First-principles data

GdTbCl<sub>6</sub> in C2, monoclinic by r2SCAN+rVV10 → electron density of states mass 30 m_e, effective density of conduction states at 300 K 4.1e+21 per cm³, distance to the next conduction band of its spin 0.04 eV, distance to the conduction bottom of the other spin 0.72 eV, hole mass 1.7 m_e, hole mass within layers 3.8 m_e
pyrite-type RhO<sub>2</sub> by DFT-r2SCAN → nearest neighbours (Rh–O) 1.98 Å